When amorphous Al60Ta40 oxide is calculated with r²SCAN+rVV10 (remark: a learned potential made the glass), the electronic dielectric constant is 3.41 and the relative permittivity εr (static) is 11.6.

When amorphous 62.6Al2O3–22.8TiO2–14.6HfO2 (mol%) is calculated with r²SCAN+rVV10 (remark: a learned potential made the glass), the vibrational specific heat (harmonic, T = 100 K) is 0.188 J g⁻¹ K⁻¹, the vibrational specific heat (harmonic, T = 150 K) is 0.327 J g⁻¹ K⁻¹, the vibrational specific heat (harmonic, T = 200 K) is 0.449 J g⁻¹ K⁻¹, the vibrational specific heat (harmonic, T = 250 K) is 0.549 J g⁻¹ K⁻¹, the vibrational specific heat (harmonic, T = 300 K) is 0.626 J g⁻¹ K⁻¹ and the vibrational specific heat (harmonic, T = 400 K) is 0.731 J g⁻¹ K⁻¹.

When amorphous 34.1B2O3–34.1CaO–14.1Al2O3–17.8SiO2 (mol%) is calculated with r²SCAN with HSE06's shift (remark: a learned potential made the glass), the calculated Tauc band gap is 6.785 eV and the RI at 633 nm is 1.579.

We ran r²SCAN+rVV10 on amorphous Si49C40H11 (2.428 g/cm3) (remark: a learned potential made the glass) and found that its electronic dielectric constant is 7.59 and its relative permittivity εr (static) is 11.7.